First-principles data

According to RPBE//r2SCAN+rVV10, the reaction GaMe3 → GaMe2* + Me* (dissociative adsorption) on bare Ru(0001) surface (slab model with a 1.01 nm² lateral cell) (remark: not checked against measurements) has a reaction energy (from the separated reactants to the product, at the best site found) of -0.87 eV.
According to optB88-vdW//rev-vdW-DF2, the reaction Mo((CH3)3CN)(N(CH3)2)* → Mo((CH3)3CN)* + N(CH3)2* on Mo(110) (remark: this method puts whole depositions too far uphill; a bond is so stretched that an adsorbate may be little more than its pieces; a ligand is bound by another atom than usual) has a reaction energy (each species adsorbed separately) of -0.11 eV.